DFT results

HSE06 hybrid DFT gives C on Si's site near the interface of nitrided SiO2 on 4H-SiC(11-20) (2.3 Å into the 4H-SiC from interface 2, at a site bonded to 3 C + 1 N) (remark: one site in one model; one charge is only metastable; this method missed its lab check) a thermodynamic transition level ε(+1/0) relative to the 4H-SiC valence band maximum of -0.34 eV, a +1/0 transition level below the CBM of 4H-SiC of 3.48 eV, a defect level (+1/0) above EV of a-SiO2 of 2.25 eV, an energy from the +1/0 transition level up to the amorphous SiO2 CBM of 5.22 eV, a thermodynamic transition level ε(0/-1) relative to the 4H-SiC valence band maximum of 3.29 eV and a 0/-1 transition level below the CBM of 4H-SiC of -0.15 eV.
r2SCAN ΔSCF on r2SCAN+rVV10 geometries gives a Zn atom (bonded to 2 C, and to O and Zn of the surface) of intact adsorbed ZnMe2 on bare amorphous InGaZnO4 substrate (0.86 nm⁻² coverage) (remark: its lab check passed, but had no case like this; one small patch, and a learned potential made the glass; its calibration, in a metal, may not carry over; at best metastable, as a reacted form is lower) a Zn 2p3/2 BE (vs. E_vac of the adsorbate-free surface, one-point calibration to experiment) of 1028.05 eV.
ωB97X-D3(BJ) gives the gas-phase reaction SiHCl3 + N2H4 → SiHCl2NHNH2 + HCl a ΔrS(298 K, 1 bar) of -4.8 J/(mol K) and a reaction zero-point energy change ΔE_ZPE of -11.5 kJ/mol.
RPBE//rev-vdW-DF2 predicts that the CHCHCHCHCHO/Ni(111) adsorption system (remark: the same calculation in rev-vdW-DF2 missed its lab check) has a formation energy relative to CH4(g), H2O(g) and H2(g) of 7.40 eV.